Calculations on the (11-20) surface of PbSiC2 (space group R3m) (3.4 Å film) with DFT-PBE yield an EA of 4.22 eV.
With DFT-PBEsol, we obtain for the (001) surface of karrooite (MgTi2O5) (space group Cmcm) (10.1 Å film) an EA of 3.95 eV.
Calculations on a (10-10) film of GaAl5N6 (about 9 Å thick ({11-20} on the underlying hexagonal axes), with In for the outermost Al) with DFT (LDA) yield an EA of 4.30 eV.
With DFT-PBE, we obtain for the (100) surface of In4GaAs5 (space group Imm2) (6.5 Å film) an EA of 4.40 eV.